First-principles data

## orthorhombic V5Si (space group No. 65)
PET-MAD-S 1.6 (machine-learned potential) results
bulk modulus: 175 GPa

## tetragonal AgCuHgSiTe4 (space group No. 82)
HSE results
calculated band gap: 0.72 eV

## orthorhombic BeZn3S2Se2 (space group No. 35)
AM05 results
mean electronic relative permittivity: 6.316
long-wavelength refractive index (mean over directions): 2.513

## rhombohedral Sr2Pt3Sn (space group No. 166)
r²SCAN results
resistivity from phonons at 300 K (in the basal plane): 29.91 μΩ cm
resistivity from phonons at 300 K (along c): 12.29 μΩ cm
electron-phonon coupling constant λ: 0.451
electrons' mean free path at 300 K: 6.898 nm

## orthorhombic WMoRuPt (space group No. 47)
GGA-PBEsol results
remark: without LO-TO splitting
highest zone-center phonon: 211 cm⁻¹

## W5Au (space group Cmmm), on the lattice of Ta5Au
r²SCAN results
mean distance to the nearest neighbour: 2.804 Å
mean distance from the W site to its first shell of neighbours: 3.008 Å

## PbHg2MgTeS3 (space group P1)
r²SCAN results
formation energy: -0.58 eV per atom

## AgCr4NiSe8 (space group F-43m)
OFR2 results
remark: doubtful
magnetic moment: 0.68 μB per atom